First-principles data

formula  space group  theory  shear modulus G [GPa]  Young modulus [GPa]  experimental value
ZnAlSiSb3  Cm  r2SCAN+rVV10  33  83  -
In3Ti13  No. 38  DFT (r2SCAN)  35  95  -
HgCdPCl  Pmma  r2SCAN+rVV10  11  29  -
Si7Sn  No. 215  DFT (r2SCAN)  60  145  -
SmFeSi  P4/nmm  DFT (r2SCAN)  44  112  -
Al7RhTi8N16  P-1  DFT (r2SCAN)  183  449  -
CoMgO3  No. 63  DFT (r2SCAN)  92  241  -
Li6Mn2O7  No. 2  r2SCAN+U  81  195  -
Ta2S  P4/nmm  r2SCAN+rVV10  71  174  -
AlLu8O32Y7  No. 8  DFT (r2SCAN)  48  131  -
Cr2Mo  No. 227  DFT (r2SCAN)  60  168  -
Ta6Co16Ge7  Fm-3m  DFT (r2SCAN)  117  299  -
BiSb2Te3  No. 164  r2SCAN+rVV10  21  52  -
Al2Li3  No. 166  DFT (r2SCAN)  38  86  -
rock-salt CZr  -  DFT-PBEsol  171  413  shear modulus = 178 GPa (B1, 300 K), Young's modulus = 400 GPa (B1)
Mg4NaPd5  No. 123  DFT-PBEsol  36  94  -
Cu2MgSiTe4  I-42m  r2SCAN+rVV10  22  59  -
GdSb  No. 225  r2SCAN+rVV10  39  98  -
O9Ti2V4  No. 15  r2SCAN+U+rVV10  88  232  -
Al2PSb  No. 115  DFT (r2SCAN)  40  102  -
InSb3Se6  No. 11  DFT (r2SCAN)  13  31  -
Mg8Pd  No. 139  r2SCAN+rVV10  24  62  -
PdGa  P213  DFT (r2SCAN)  56  150  -
Ga2NiSc  No. 63  DFT (r2SCAN)  69  174  -